According to HSE06 with spin–orbit coupling, Bi2Ba4O (space group P21/m) has a thermoelectric power of the undoped crystal at 300 K with density-of-states scattering of -911 μV K⁻¹, a thermoelectric power of the undoped crystal at 600 K with density-of-states scattering of -483 μV K⁻¹ and a thermoelectric power of the undoped crystal at 900 K with density-of-states scattering of -319 μV K⁻¹.

According to r²SCAN with spin–orbit coupling, electrons in HoWO4Cl (space group C2/m) has a Seebeck coefficient (1e+18 cm⁻³ doping, 600 K) of -624 μV K⁻¹, a Seebeck coefficient (1e+19 cm⁻³ doping, 600 K) of -426 μV K⁻¹, a Seebeck coefficient (1e+20 cm⁻³ doping, 600 K) of -233 μV K⁻¹ and a Seebeck coefficient (1e+21 cm⁻³ doping, 600 K) of -75 μV K⁻¹.

At the r²SCAN with spin–orbit coupling level, electrons in HgCu2GeSeS3 (space group Cm) (remark: The undoped crystal's own electrons and holes change the coefficient by 10 μV/K or more up to 10¹⁸ per cm³ at 600 K and up to 10¹⁹ at 900 K, and the second set's often at heavier doping and lower temperature too. Those values hang on the gap, and on giving electrons and holes the same relaxation time. r2SCAN usually makes a gap too narrow. HSE06 gives these bands a gap of 0.95 eV) shows a maximum S²σ/τ at 300 K for abs(S) ≥ 100 μV/K of 0.97 ×10¹⁰ W/(m K² s) and a maximum S²σ/τ at 600 K for abs(S) ≥ 100 μV/K of 3.1 ×10¹⁰ W/(m K² s).

At the r²SCAN+U level, CrInO3 (space group R-3) (calculated at 600 K) shows a Λ_median of heat-carrying phonons of 50 nm, a median vg (heat carriers) of 3.5 km/s and a τ_median of heat-conducting phonons of 12 ps.